Computed values

crystal  symmetry  functional  formation energy [eV/atom]  measured
tetragonal SrCaTeSe  P4/nmm  r²SCAN+rVV10  -2.15  -
orthorhombic Cs2SrI4  Pbca  DFT-r2SCAN  -1.86  -
orthorhombic Ta3SiB4  Pmmm  DFT-PBEsol  -0.61  -
GaTi14Sn4RuO40  P-1  DFT-r2SCAN  -2.82  -
monoclinic Mg2ZnO3  C2/m  DFT-r2SCAN  -2.50  -
trigonal NaCuTa2N4  P-3m1  r²SCANh  -0.92  -
Na2Ni2Rh2AlSi3  P4mm  r²SCAN+rVV10  -0.48  -
monoclinic V15OsB16  Pm  DFT-r2SCAN  -0.86  -
Ba4Cu2MgScO5Te2F  P4/nmm  HSE06+D3  -2.54  -
orthorhombic BeTiN2  Pna2_1  r²SCANh  -1.44  -
CaScGaO4  Pnma  DFT-HSE06  -2.90  -
tetragonal Cu3Sn  P4/nmm  DFT-r2SCAN  0.11  Cu3Sn (phase not stated): formation enthalpy = -8 kcal/mol (298 K)
rhombohedral Li2GeI2Br2  R-3m  HSE06+D3  -1.09  -
rhombohedral Na3CuSe2  R-3c  DFT-r2SCAN  -0.98  -
trigonal Tl2WO4  P-3m1  DFT-r2SCAN  -1.75  Tl2WO4 (phase not stated): formation enthalpy = -1159 kJ/mol (298 K)
orthorhombic Y2Mo3O12  Pbcn  DFT-r2SCAN  -2.73  -
rhombohedral Hf2Al4C5  R-3m  DFT-HSE06  -0.48  -
Pa2GeO6  P-1  r²SCAN+rVV10  -3.24  -
rhombohedral Cs2Pt2In  R-3m  r²SCAN+rVV10  -0.31  -
Mg2SI2  P-3c1  r²SCAN+rVV10  -1.34  -
tetragonal Lu4O2NH5  P-42m  DFT-r2SCAN  -1.75  -
AgCu3O4  Cmmm  DFT-r2SCAN  -0.62  -
W3ReC4  Pmm2  DFT-r2SCAN  -0.12  -
trigonal Ga2SeS  P-3m1  r²SCAN+rVV10  -0.71  -